Task: estimate the v2-sregTM result for tetragonal Pd₂La₂PAsO₂ (P4mm, #99).
Answer: N(E) within ~0.4 eV of EF 0.400 states/eV per atom

Q: What does r²SCAN+rVV10 give for a neutral tantalum antisite on the nickel site in tetragonal NiPd₉Ta₂ (P4/mmm, #123) (relative to the pure elements, supercell of 48 atoms) (remark: doubtful: it includes the strain energy of another functional's geometry)?
A: The formation enthalpy is -0.84 eV.

Q: What does HSE give for tetragonal Ir₃Nb₂Mg (110) (P4/mmm, #123) (slab thickness = 8.2 Å) (remark: doubtful)?
A: The N(E) within ~0.2 eV of EF is 0.415 states/eV per atom.

Q: What does GGA-PBEsol give for Na substituting for Pb (next to 6 Te) in Pb7S2Te5 (P-1) (1 in 14)?
A: The substitution energy is -0.37 eV.

Q: What does GAM give for orthorhombic ruthenium diboride (100) (slab thickness = 10.0 Å)?
A: The work function φ is 4.87 eV.

Task: estimate the r²SCAN result for neutral oxygen at an interstitial site in trigonal Hf₅Si₄ (P3̄1m, #162) (supercell size: 54 atoms).
Answer: N(E) within ~0.4 eV of EF 0.408 states/eV per atom

Q: What does r²SCAN give for In substituting for Zn (8-fold site) in CaCu2Zn9 (P6/mmm) (1 in 27)?
A: The a-axis length is 8.268 Å, the lattice constant c is 3.175 Å, the average distance from the dopant site to its 8 nearest neighbors is 2.843 Å and the change in cell volume per atom is 1.798 %.

Task: estimate the HISS result for I substituting for Se (6-fold site) in SrCaMnSe3 (Cmcm) (1 in 18) (remark: not the ground state).
Answer: calculated largest energy gap near the Fermi level 2.368 eV, calculated energy of the lowest unoccupied state relative to the highest occupied state 0.258 eV, cell spin magnetic moment 29 μB and maximum spin magnetic moment on a single atom 4.491 μB

Q: What does r²SCAN give for a neutral tungsten vacancy defect (site 3 of 3) in tetragonal MoW₆Nb (P4/mmm, #123) (supercell size: 32 atoms)?
A: The N(E) within ~0.4 eV of EF is 0.481 states/eV per atom.

Task: estimate the N12 result for trigonal Ga₄In₄S₃Se₅ (P3m1, #156).
Answer: calculated largest energy gap near the Fermi level 0.703 eV and calculated energy of the lowest unoccupied state relative to the highest occupied state 0.703 eV

Task: estimate the GGA-PBEsol result for a neutral potassium vacancy defect in monoclinic CdK₂N₁₂ (C2/m, #12) (relative to the pure elements, supercell of 45 atoms).
Answer: formation enthalpy 4.11 eV

Task: estimate the LDA result for a neutral native barium interstitial in monoclinic Ba₄SbS₂ (P2₁/m, #11) (supercell size: 28 atoms).
Answer: N(E) within ~0.4 eV of EF 0.539 states/eV per atom

Q: What does HSE give for monoclinic Sn₂AgAu (010) (P2₁/m, #11) (slab thickness = 6.5 Å) (remark: doubtful)?
A: The N(E) within ~0.2 eV of EF is 0.325 states/eV per atom.

Task: estimate the r²SCAN+D3(BJ) result for a 2D slab of monoclinic ZrTeS₄ (P2/m, #10) (3 ML) (remark: doubtful).
Answer: average electron effective mass 0.41 m₀

Task: estimate the r²SCAN+rVV10 result for orthorhombic CrLaCl₃F₃ (Fmm2, #42).
Answer: V/N 24.7 Å3/atom

Task: estimate the HSE result for the (11-20) surface of MgSnF6 (R-3) (10.6 Å film).
Answer: electron affinity χ 3.98 eV